DFT-r2SCAN run on Sr₂OsO₅ [C2/m] finished: energy of formation = -2.28 eV/atom